First-principles data

When the reaction CO2* → CO* + O* on Ru(10-15) precovered with 8.9 O per nm² (1.35 nm² cell) is calculated with rev-vdW-DF2 (remark: this method missed its lab check on clean surfaces' barriers; the layer rearranges into a higher form than its reference, and a lower one may exist; the barrier may be too high, as the path starts above the reactants' lowest state; the search may have missed a lower arrangement of the layer), the reverse activation barrier from the separately adsorbed products is 0.77 eV.